DFT results

We ran PBEsol on Mg2InAl3O8 [R-3m] and found that its lattice constant a is 5.813 Å and its length of lattice vector c is 14.84 Å.
We ran PBE on a (110)-oriented film of zinc(II) oxide (ZnO) (about 10 Å thick, with Ni for the outermost Zn) and found that its largest on-site spin moment is 1.466 Bohr magnetons.
When a neutral In-on-Sc antisite defect in AuCu3-type In3Sc [Pm-3m] (32-atom cell) is calculated with PBEsol, the mean outward displacement of first-shell atoms from the defect site is 0.024 Å and the maximum atomic displacement in the host lattice is 0.024 Å.
We ran WC on a (11-20)-oriented hR3-calcium disilicide surface (7.6 Å film) (remark: doubtful: it includes the strain energy of another functional's geometry) and found that its specific surface energy is 1.17 J/m^2.
We ran LDA on L12 Ni3Mn [Pm-3m] and found that its mean density of states in a window of roughly ±0.2 eV centred on EF is 1.049 states/eV per atom, its avg. Fermi velocity vF is 2.580 10⁵ m/s, its spin polarization ratio near the Fermi energy is 4.15 % and its largest on-site spin moment is 3.299 Bohr magnetons. Measurements on it find an ordered moment of 3.18 μB (powder, for Mn, ordered, W = 0.905, neutron diffraction).
When a (11-20)-oriented HfSnGe2 surface [R3m] (17.4 Å film) is calculated with PET-OMat-S (machine-learned potential) (remark: doubtful: the cells may differ in a second way, such as a distortion that only some of them made, so their differences needn't come from the stated change), the specific surface energy is -0.95 J/m^2.
When MoW2S6 [Cm] is calculated with PBEsol (remark: doubtful: it includes the strain energy of another functional's geometry), the formation energy is -1.01 eV/atom.
When Mg4La2KRbO8 [I4/mmm] is calculated with MACE-MPA-0 (machine-learned potential), the Hill shear modulus is 41.26 GPa, the E_Hill is 100.9 GPa, the maximum zone-centre phonon frequency ω_max of the modelled cell is 554.1 cm^-1, the polycrystalline Poisson's ratio ν (Hill average) is 0.223, the isotropic aggregate VP is 5.311 km s⁻¹ and the isotropic aggregate VS is 3.172 km s⁻¹.
We ran LDA on a two-dimensional crystal of WSeTe [P63mc] (1 layer) and found that its computed lowest direct bandgap is 1.284 eV.
When PbZrH3 [Cmcm] is calculated with PET-MAD-S 1.6 (machine-learned potential), the maximum zone-centre phonon frequency ω_max of the modelled cell is 1505 cm^-1.
When a (11-20)-oriented ZnHgSeTe surface [R3m] (6.6 Å film) is calculated with CHGNet 0.3.0 (machine-learned potential), the specific surface energy is 0.08 J/m^2.
We ran PBE on SnGe2Se2Te [P3m1] and found that its bulk modulus K is 33 GPa.